sodium indium oxide (NaInO2) in #166
functional: LDA
ΔH_f: -1.9 eV per atom

MgZn2-type ScOs2
functional: r2SCAN+rVV10
ΔH_f: -0.4 eV per atom